* amorphous indium-zinc oxide (1:5 In:Zn), Zn atom (bonded to 5 O; 3.89 Å from the defect) at an O vacancy holding one H (charge +1; as H on metal; the missing O was bonded to 4 Zn; nearest metals Zn at 1.9 Å, Zn at 2.0 Å, Zn at 2.2 Å, Zn at 2.3 Å and Zn at 2.7 Å): LAK on r²SCAN geometries (remark: such values missed their lab check; a learned potential made the glass) ⁶⁷Zn NQCC (C_Q) 10.2 MHz
* amorphous gallium-zinc oxide (1:5 Ga:Zn), Zn atom (bonded to 4 O and 1 H; to 4 O without the defect; 1.74 Å from the defect) at interstitial H (charge -1; as H on metal; nearest metals Zn at 1.7 Å, Zn at 1.7 Å, Zn at 2.2 Å, Zn at 2.8 Å and Zn at 3.4 Å): DFT (r2SCAN) (remark: such values missed their lab check; a learned potential made the glass; usually not the lowest form at this charge) ⁶⁷Zn NQCC (C_Q) 13.4 MHz, EFG asymmetry parameter η 0.64